Simulation summary

With r2SCAN+rVV10, we obtain for CsScGeTe3 (P21/m) an energy above hull of 0.0 meV/atom, a cohesive energy of 3.79 eV/atom, a density of 4.90 g/cm³ and a formation energy with spin-orbit coupling of -1.024 eV/atom.

Calculations on Ni5GeSe2 (No. 139) with r2SCAN+rVV10 yield an interband ε2 (0.5 eV) of 47, an interband ε2 (0.75 eV) of 24, an interband ε2 (1 eV) of 32, an interband ε2 (1.25 eV) of 37, an interband ε2 (1.5 eV) of 33 and an interband ε2 (2 eV) of 24.

With DFT-r2SCAN, we obtain for ordered TiNi2Ga0.5Al0.5 (No. 123) a bulk modulus of 183 GPa.

Calculations on CaCoTeO5 (C2/c) with r2SCAN+U yield a density of 4.87 g/cm³.